Simulation summary

Compound & Case & Functional & Remark & ΔE$_{ads}$ relative to the clean surface (positive = weaker adsorption) [eV] \\
\hline
HI on Mo(110) with 6.2 preadsorbed I atoms per nm² & 1.12 nm² cell & optB88-vdW//rev-vdW-DF2 & the same calculation in rev-vdW-DF2 missed its lab check on clean surfaces; an adsorbed state may be short-lived & 0.61 \\
RuCl2(CO) on N-precovered Ru(0001) (5.9 N/nm²) & surface cell area 1.02 nm² & optB88-vdW//rev-vdW-DF2 & the same calculation in rev-vdW-DF2 missed its lab check on clean surfaces; the layer rearranges into a higher form than its reference, and a lower one may exist; an adsorbed state may be short-lived & 0.93 \\
NH$_{2}$ adsorbed on the Ir(111) surface with 1.2 preadsorbed EtCp ligands per nm² & 1.61 nm² cell & r2SCAN+rVV10//rev-vdW-DF2 & the same calculation in rev-vdW-DF2 missed its lab check on clean surfaces; the clean surface's cell may differ in width & 0.23 \\